Calculated properties

gas-phase dissociative electron attachment e⁻ + ZnEtCl → ZnCl + C2H5⁻ | ωB97M-V//ωB97X-D3(BJ) (remark: not checked against measurements) | thermochemical threshold energy at 0 K: 3.20 eV
gaseous Nb(OOH)F4 | ωB97X-D3(BJ) | dipole moment: 3.08 D